Simulation summary

When gallium-site vanadium in monoclinic gallium(III) oxide (S = 1/2 center of charge +1 and roughly Cs symmetry, on the Ga site coordinated by 6 O at 2.00 Å on average) is calculated with r2SCAN on HSE06 geometries, the spin population summed over all Ga atoms is 0.03 electrons, the spin population summed over all O atoms is -0.02 electrons and the spin population summed over all V atoms is 0.99 electrons.

We ran DFT-HSE06 on the nitrogen-hydrogen pair (N_{P}–H_{i}) in gallium(III) phosphide (GaP) (0 charge state, S = 1/2, near-C3v symmetry) and found that its spin population summed over all Ga atoms is 0.47 electrons, its spin population summed over all H atoms is 0.21 electrons, its spin population summed over all N atoms is 0.08 electrons and its spin population summed over all P atoms is 0.24 electrons.

When gallium-site lead (Pb_{Ga}) in gallium(III) nitride (GaN) (0 charge state, S = 1/2, near-C3v symmetry) is calculated with DD-PBE0 on HSE06 geometries, the spin population summed over all Ga atoms is 0.03 electrons, the spin population summed over all N atoms is 0.78 electrons and the spin population summed over all Pb atoms is 0.19 electrons.

We ran DD-PBE0 on HSE06 geometries on the hafnium-zinc pair (Hf_{In}–Zn_{Ga}) in IGZO (InGaZnO4) (space group P2/m) (row-ordered Ga/Zn, charge state +1, S = 1/2, at the In site coordinated by 6 O (average distance 2.19 Å), approximately Cs symmetry) and found that its spin population summed over all Ga atoms is -0.01 electrons, its spin population summed over all Hf atoms is 0.00 electrons, its spin population summed over all In atoms is 0.00 electrons, its spin population summed over all O atoms is 1.01 electrons and its spin population summed over all Zn atoms is 0.00 electrons.